| Compound | Symmetry | Method | Volume [Å³ per atom] |
|---|---|---|---|
| lithium osmium hydride (Li4OsH6) | No. 167 | DFT (r2SCAN) | 9 |
| Na7CdBC57 | No. 1 | DFT (r2SCAN) | 11 |